{"formula": "gaseous Sn(SH)", "case": "name: (sulfanyl)tin", "xc": "ωB97M-V//ωB97X-D3(BJ)", "Sn 5p contribution to the orbital from which the electron is removed in vertical ionisation [%]": 93, "r_rms of the orbital vacated on vertical ionisation [angstrom]": 1.9}
{"formula": "amorphous InGaZnO4", "case": "O atom (neighbours Ga at 1.90 Å (which has 4 O), Ga at 1.90 Å (4 O), Zn at 2.09 Å (4 O), Zn at 2.20 Å (5 O); 2.72 Å from the defect) at an O vacancy (charge +2; the missing O was bonded to 1 Ga and 3 Zn; nearest metals Zn at 2.1 Å, Zn at 2.6 Å, Zn at 2.7 Å, Ga at 2.9 Å and In at 3.5 Å)", "xc": "LAK with a full core hole on r2SCAN geometries", "remark": "such values missed their lab check; a learned potential made the glass", "O K-edge XAS onset shift vs. the same atom in the defect-free structure [eV]": -0.27, "shift of the intensity-weighted mean energy of the O K-edge absorption vs. the same atom with the defect absent [eV]": 0.08}
{"formula": "gas-phase dissociative electron attachment e⁻ + AlCl(OtBu) → AlCl⁻ + OtBu", "xc": "ωB97M-V//ωB97X-D3(BJ)", "remark": "not checked against measurements", "thermochemical reaction threshold ΔE(0 K) [eV]": 2.70}
{"formula": "GaN", "sg": "F-43m", "case": "inclusion of four hexagonally stacked layers on (111), both faces together", "xc": "HSE06 on r2SCAN geometries", "remark": "not checked against measurements", "planar fault energy [mJ/m²]": -136}
{"formula": "hydroxylated monoclinic HfO2(-111), with 2.3 terminal OH and 2.3 bridging OH per nm²", "case": "surface Hf atom (bonded to 6 O, and to N of the adsorbate; 1.8 Å below the adsorbate-free surface's top heavy atom) beside intact adsorbed 1,2,4-triazole, coverage 0.76 per nm²", "xc": "r2SCAN ΔSCF on r2SCAN+rVV10 geometries", "remark": "its lab check passed, but had no case like this; its calibration, in a metal, may not carry over; less sure for a transition metal in a compound", "Hf 4f7/2 BE (vs. E_vac of the adsorbate-free surface, one-point calibration to experiment) [eV]": 21.44}
{"formula": "clean (100)-oriented tungsten surface", "case": "one impact of a neutral 15 eV He atom, incident along the normal, on a line that passes 0.35 Å from W 1.5 Å below the top and 1.87 Å from W 3.1 Å below the top, slab at 0 K, depths below the host's highest atom, negative above it", "xc": "r2SCAN molecular dynamics", "remark": "one trajectory, not a mean", "projectile depth in the 0.5 fs snapshot [angstrom]": -2.77, "projectile depth in the 2.9 fs snapshot [angstrom]": -2.12, "projectile depth in the 5.4 fs snapshot [angstrom]": -1.47, "projectile depth in the 7.9 fs snapshot [angstrom]": -0.82, "projectile depth in the 10.6 fs snapshot [angstrom]": -0.18, "projectile depth in the 14.2 fs snapshot [angstrom]": 0.45}
{"formula": "gas-phase reaction HfF2(OH)2 → HfF(OH)2 + F", "xc": "a collision-limit estimate on CCSD(T)//PBE0-D3(BJ)", "remark": "not checked against measurements", "log10(k∞,max/s⁻¹) at 200 °C": -57.3, "log10(k∞,max/s⁻¹) at 300 °C": -44.4, "log10(k∞,max/s⁻¹) at 400 °C": -35.3}
{"formula": "polar o-HfO2 with 6.25% of the cations replaced by In and 1.56% of the O sites left vacant as compensation", "case": "(111) growth plane, +2% biaxial strain, disorder represented by a single quasi-random Hf30In2O63 supercell", "xc": "r2SCAN+rVV10", "average Bader charge per In atom [e]": 1.99, "average Bader charge per Hf atom [e]": 2.73, "average Bader charge per O atom [e]": -1.36}
{"formula": "gaseous MoOCl4", "case": "10 Pa in a N2 background of 100 Pa", "xc": "unimolecular rate theory on PBE0-D3(BJ)", "remark": "the same calculation in ωB97M-V missed its lab check on main-group rates", "log10 of an upper bound on the total one-step unimolecular decomposition rate in s⁻¹ at 100 °C": -10.8, "log10 of an upper bound on the total one-step unimolecular decomposition rate in s⁻¹ at 200 °C": -5.6, "log10 of an upper bound on the total one-step unimolecular decomposition rate in s⁻¹ at 300 °C": -2.3, "log10 of an upper bound on the total one-step unimolecular decomposition rate in s⁻¹ at 400 °C": -0.1, "T(k_tot,upper = 0.01 s⁻¹) for one-step unimolecular decomposition [°C]": 310}
{"formula": "Mo(110) (clean) vs. a-SiO2 (4.1 OH nm⁻²)", "case": "initial uptake of tricarbonyl(cycloheptatriene)molybdenum after the inhibitor (dimethylamino)trimethylsilane (100 Pa; a full layer wherever it stays), precursor gas at 10 Pa", "xc": "transition-state theory on rev-vdW-DF2//r2SCAN+rVV10 (no better than guessing on published processes)", "remark": "this method missed its lab check on sticking probabilities; first steps on ideal surfaces, not a film's selectivity; one patch of a glass that a learned potential made; the slab has a lower form; this approach missed its lab check on selectivity; uptake on Mo(110) is rough; uptake on SiO2 is rough", "decadic logarithm of the uptake rate ratio r(Mo(110))/r(SiO2) at 150 °C": 18.3, "decadic logarithm of the uptake rate ratio r(Mo(110))/r(SiO2) at 250 °C": 14.3}
{"formula": "reaction Si2H6* → 2 SiH3* on Si-terminated CoSi2(111) precovered with 3.6 CO per nm²", "case": "surface cell area 1.12 nm²", "xc": "harmonic transition-state theory on RPBE//rev-vdW-DF2", "300 °C reverse rate constant per site at unit coverages, log10(k/s⁻¹)": -4.0, "base-10 logarithm of the reaction probability per incident gas molecule at 300 °C, if not blocked by the layer": -19.1}
{"formula": "(110)-oriented Mo surface carrying 50% of a monolayer of O in threefold hollows with 2×1 ordering", "case": "reaction SiMe3(NMe2) → SiMe3* + NMe2* (dissociative adsorption), 1.12 nm² surface cell", "xc": "rev-vdW-DF2//r2SCAN+rVV10", "remark": "r2SCAN+rVV10 missed its lab check on barriers", "energy barrier measured from the adsorbed state [eV]": 0.53, "saddle-point energy relative to the separated reactants [eV]": -0.15, "reverse barrier [eV]": 1.30, "overall energy barrier (largest rise from any state to a later one) [eV]": 0.53}